SSeW [P-3m1, No. 164], 2D sheet, 3-layer slab
functional: PBEsol
remark: doubtful
ionization potential: 5.08 eV

(11-20) AsGaInSb surface [R3m, No. 160], film thickness 8.6 Å
functional: LDA
ionization potential: 4.92 eV

aluminum vanadium carbide (AlVC2) [R3m, No. 160], (11-20) facet, film thickness 9.8 Å
functional: LDA
ionization potential: 4.86 eV

SSeZr [P3m1, No. 156], 2D sheet, 1 layer thick
functional: PBE+D3(BJ)
ionization potential: 5.79 eV